First-principles data

| formula | symmetry | functional | result |
|---|---|---|---|
| tetragonal SnLa5Si2 | #140 | r²SCAN | DOS(EF) (with SOC) 0.77 per eV per atom |
| orthorhombic Ag3Sr4Ge | #25 | r²SCAN | C44 17.8 GPa; C55 15.8 GPa; C66 19.9 GPa |
| hexagonal Ru3YB2 | #191 | r²SCAN | average QTAIM atomic volume of Y 14.0 Å³; average QTAIM atomic volume of Ru 16.1 Å³; average QTAIM atomic volume of B 8.0 Å³ |
| monoclinic KCe(SO4)2·H2O | #14 | r²SCAN+U | electric field gradient Vzz at K -1.68 ×10²¹ V/m²; quadrupole asymmetry parameter for potassium 0.23; abs(CQ) for K 2.45 MHz; highest pure quadrupole resonance frequency of potassium 1.24 MHz |
| orthorhombic WV12Ge3 | #47 | r²SCAN | spectral width of the indefinite-permittivity range 0.00 eV; average imaginary part of the interband relative permittivity (800–2500 nm) 63 |
| RbLuP2O7 | P21/c | r²SCAN | first-order pressure coefficient of the electronic gap 89.7 meV/GPa; computed slope of Eg versus the natural logarithm of volume -3.36 eV; computed slope of the minimum direct gap vs. ln(V/V0) -5.11 eV; B 37.5 GPa |
| triclinic C16H13N3O4S2 | #2 | r²SCAN+rVV10 | effective mass of holes in the b direction 2.0 m_0 |
| monoclinic Mo2Ta6Hf | #12 | r²SCAN | bulk modulus B0 197 GPa |
| orthorhombic Bi2PdBa | #65 | r²SCAN+rVV10 | abs(CQ) for Pd 209 MHz; highest pure quadrupole resonance frequency of palladium 62.3 MHz; electric field gradient Vzz at Bi 51.3 ×10²¹ V/m²; quadrupole asymmetry parameter for bismuth 0.78; abs(CQ) for Bi 523 MHz; highest pure quadrupole resonance frequency of bismuth 82.7 MHz |
| triclinic In3AuAg3O8 | #2 | HSE06 | computed minimum direct energy gap 1.41 eV; computed energy gap including spin-orbit interaction 1.28 eV |
| monoclinic SnAu11Ca | #12 | r²SCAN | nearest-neighbour Au–Au distance 2.75 angstrom; NN Au–Sn separation 2.78 angstrom; NN Ca–Au separation 3.30 angstrom |
| Sc4ZrIn5 | P4/mmm | r²SCAN | electric field gradient Vzz at Zr 5.16 ×10²¹ V/m²; quadrupole asymmetry parameter for zirconium 0.00; abs(CQ) for Zr 22.0 MHz; highest pure quadrupole resonance frequency of zirconium 6.59 MHz |
| hexagonal Pd4SrBaSi2 | #187 | r²SCAN | barium 5p occupation number per atom 6.0; occupied Ba 5p band center relative to the Fermi level -13.89 eV; palladium 4d occupation number per atom 9.4; occupied Pd 4d band center relative to the Fermi level -3.42 eV; silicon 3p occupation number per atom 3.1; occupied Si 3p band center relative to the Fermi level -3.21 eV |
| orthorhombic BeCuRbSe2 | #67 | r²SCAN shifted to the HSE06 gap | optical absorption edge at 1 μm⁻¹ (direct transitions only) 3.16 eV; computed absorption edge offset above Eg 0.30 eV; optical absorption edge at 10 μm⁻¹ (direct transitions only) 3.43 eV; α_direct at λ = 589 nm 0.00 per μm; ideal solar cell efficiency for a 0.5 μm thick absorber with direct absorption only 3.4 % |
| monoclinic Zn5Pd2Y4 | #10 | r²SCAN | real permittivity ε′ at 633 nm -8.3; imaginary part of the dielectric function at 633 nm 14 |
| trigonal SnK3Ge2Br9 | #164 | HSE06 | computed minimum direct energy gap 0.74 eV; computed energy gap including spin-orbit interaction 0.50 eV; computed smallest direct gap including spin–orbit coupling (SOC) 0.50 eV |
| cubic GaTa6Sb | #200 | r²SCAN | C11 314 GPa; C12 136 GPa; C44 38.3 GPa |
| V15Rh | Pm-3m | r²SCAN | interband contribution to ε2 at 3 eV 25; interband contribution to ε2 at 5 eV 8.2 |
| tetragonal RhMnO4 | #109 | r²SCAN+U | wavelength at the reflectance minimum 430 nm; reflectivity at the dip wavelength 29 % |
| CsCl-type HgLi | - | r²SCAN | DOS(EF) (with SOC) 0.29 per eV per atom |
| rhombohedral HfLa2CaO6 | #146 | r²SCAN | density of states effective mass for electrons 5.7 m_0; effective density of states in the conduction band at 300 K 3.4e+20 cm⁻³; ΔE to next CB 0.09 eV; hole effective mass mp* 3.3 m_0; mh* (DOS) 12 m_0; effective density of states for holes at T = 300 K 1.1e+21 cm⁻³ |
| monoclinic Np2MgRb2S6 | #12 | r²SCAN+rVV10 | normalized first moment of the occupied S 3p projected density of states about the VBM -1.93 eV |
| tetragonal CuPuPO | #129 | r²SCAN | total magnetic moment per atom 1.05 μB/atom |
| trigonal W2ScRbO8 | #164 | HSE06 | computed VBM–CBM gap 5.75 eV |
| orthorhombic UPtCsSe3 | #63 | r²SCAN+rVV10 | largest local spin moment inside an integration sphere 1.82 μ_B; energy difference E_non-AM − EAM between the most stable non-altermagnetic and altermagnetic orders -74 meV per magnetic atom |
| LaNi2SnSb | P4/nmm | r²SCAN | worst-axis resistivity scaling figure of merit ρ0 × λ 25.0 ×10⁻¹⁶ Ω m² |
| monoclinic Cr2Yb2C3 | #12 | r²SCAN | largest local spin moment inside an integration sphere 0.70 μ_B |
| tetragonal Tl5AtF8 | #82 | r²SCAN | energy separation between the two highest valence bands 0.46 eV |
| CaScAsO | Pmma | r²SCAN | NN Sc–O separation 2.05 angstrom; NN Ca–O separation 2.23 angstrom; NN Sc–As separation 2.88 angstrom |
| orthorhombic RhSrBaAs | #38 | r²SCAN+rVV10 | electric field gradient Vzz at Ba 7.48 ×10²¹ V/m²; quadrupole asymmetry parameter for barium 0.06; abs(CQ) for Ba 42.7 MHz; highest pure quadrupole resonance frequency of barium 21.4 MHz; electric field gradient Vzz at Sr 5.11 ×10²¹ V/m²; quadrupole asymmetry parameter for strontium 0.53 |
| tetragonal SnAlPd2 | #123 | r²SCAN | NN Pd–Al separation 2.63 angstrom; NN Pd–Sn separation 2.94 angstrom |
| AgInBi | F-43m | r²SCAN+rVV10 | partial DOS of Ag 4d states at EF per eV and Ag atom 0.078; partial DOS of In 5s states at EF per eV and In atom 0.23; partial DOS of In 5p states at EF per eV and In atom 0.36; partial DOS of Bi 6s states at EF per eV and Bi atom 0.066; partial DOS of Bi 6p states at EF per eV and Bi atom 0.58 |